First-principles data

[PET-MAD-S 1.6 (machine-learned potential)] monoclinic Na2LaSbSe4 (P2/m, no. 10) (remark: without LO-TO splitting): top optical phonon = 186 cm⁻¹
[DFT (r2SCAN)] Ca2NbIrO6 (Fm-3m) (remark: without LO-TO splitting): top optical phonon = 892 cm⁻¹
[PET-OMat-S (machine-learned potential)] tetragonal Ta4Ir (I4/m, no. 87) (remark: without LO-TO splitting): top optical phonon = 199 cm⁻¹
[PET-OMat-S (machine-learned potential)] rhombohedral Mg2Y2Pt3 (R-3m, no. 166) (remark: without LO-TO splitting): top optical phonon = 280 cm⁻¹
[DFT (PBEsol)] orthorhombic Pd7PbSb2 (Fmmm, no. 69) (remark: doubtful: it relaxed to a cell whose proportions differ from the given one's by over 8%; without LO-TO splitting): top optical phonon = 210 cm⁻¹
[DFT (PBEsol)] tetragonal In3Ga2N5 (I-4m2, no. 119) (remark: without LO-TO splitting): top optical phonon = 623 cm⁻¹
[optPBE-vdW] Mg2SnTe4 (I-42m) (remark: without LO-TO splitting): top optical phonon = 250 cm⁻¹
[DFT (PBEsol)] orthorhombic Y3Co4As4 (Immm, no. 71) (remark: without LO-TO splitting): top optical phonon = 357 cm⁻¹
[DFT (PBEsol)] orthorhombic Y2RuNiGe4 (Amm2, no. 38) (remark: without LO-TO splitting): top optical phonon = 302 cm⁻¹
[DFT (r2SCAN)] tetragonal TaPd6Sb (P4/mmm, no. 123) (remark: without LO-TO splitting): top optical phonon = 208 cm⁻¹
[PET-OMAD-S (machine-learned potential)] SrNbSb2 (R-3m) (remark: without LO-TO splitting): top optical phonon = 206 cm⁻¹
[DFT (PBEsol)] Zr4MoGa (P4/mcc) (remark: without LO-TO splitting): top optical phonon = 226 cm⁻¹
[DFT (PBEsol)] trigonal GaAlPSb (P3m1, no. 156), +3.38% [0001]/[11-20] shear strain (remark: without LO-TO splitting): top optical phonon = 415 cm⁻¹
[GFN1-xTB (tight binding)] tetragonal Ge7Si (P-4m2, no. 115), uniaxial strain ∥ [100]: +2% (remark: without LO-TO splitting): top optical phonon = 310 cm⁻¹
[MACE-MPA-0 (machine-learned potential)] rhombohedral ScGaMgO4 (R3m, no. 160) (remark: without LO-TO splitting): top optical phonon = 618 cm⁻¹
[DFT (PBEsol)] Zr3Ir (Pm-3n) (remark: without LO-TO splitting): top optical phonon = 255 cm⁻¹